Compound	Case	Theory	Remark	Result
H-terminated Si₀.₅Ge₀.₅(100)-(2×1) with one H per dimer atom	etch step (*Ge)(*GeH)(*Si)SiH + H2O(g) → (*Ge)(*GeH)SiH(OH) + *SiH (H2O breaking the Si-Si back bond), target Si bound before the step to H at 1.49 Å, another Si at 2.36 Å and two Ge neighbours at 2.40 and 2.45 Å, 2.36 Å bond severed, in-plane cell area 1.22 nm²	r2SCAN+rVV10	not checked against measurements; one random arrangement of the alloy	ΔE_ads prior to reaction (< 0 when bound) -0.26 eV; energy change on forming the product from the separated reactants -0.19 eV; product energy relative to the separated reactants at the best site found -0.26 eV
OH-terminated amorphous SiO₂ (4.1 OH nm⁻²)	etch step (*O)SiF3 + CH3F(g) → *OCH3 + SiF4(g) (CH3F breaking the last Si-O back bond; once the site has reacted with 2 HF), surface Si with pre-reaction bonds to F of 1.56, 1.57 and 1.57 Å and to O of 1.60 Å, of which the 1.60 Å one breaks, lateral cell area 1.45 nm²	RPBE//r2SCAN+rVV10	not checked against measurements; one patch of a glass that a learned potential made; one site of one small amorphous model; the surface is metastable, as it has a lower form	ΔE_ads prior to reaction (< 0 when bound) 0.10 eV; E_rxn (non-interacting products minus non-interacting reactants) -0.12 eV; energy of reaction for the most favourable site examined, with reactants and products at infinite separation -0.27 eV; energy change on forming the adsorbed products from the separated reactants 0.26 eV